HfTiV2O8 in Cmmm, orthorhombic
functional: HSE06
remark: doubtful
calculated band gap: 2.0 eV

SnAt2 in P6_3mc, hexagonal
functional: LDA (VWN)
calculated band gap: 0.9 eV

ScCuO2, (11-20) thin film, about 10 Å thick, with indium in place of the outermost scandium
functional: optPBE-vdW
calculated band gap: 0.9 eV

monoclinic double perovskite Sr2ScNbO6(010), 8.5 Å thick
functional: rev-vdW-DF2
calculated band gap: 2.8 eV

U2Fe2Sn in P4/mbm, tetragonal
functional: r²SCAN
calculated band gap: 0.0 eV

FeCoPd2(100) in I4/mmm, tetragonal, 5.6 Å thick
functional: HSE06
calculated band gap: 0.0 eV

CdZn4O5 in I4/mmm
functional: LDA
calculated band gap: 0.0 eV

ZrMnGe, (001) film, about 14 Å thick (on the ordered crystal's own axes), with Hf for the outermost Zr
functional: PBEsol
calculated band gap: 0.0 eV

NbV2Mo(110) in P4/mmm, tetragonal, 8.7 Å thick
functional: MS-B86bl
calculated band gap: 0.0 eV

GaAl3As3Sb in P3m1, (11-20) surface, 4.1 Å film
functional: HSE06
calculated band gap: 2.5 eV

YCu2Zn(100) in Pnma, orthorhombic, 3.4 Å thick
functional: r²SCAN
calculated band gap: 0.0 eV

RhCo4Pt3 in C2/m, monoclinic
functional: PBEsol
calculated band gap: 0.0 eV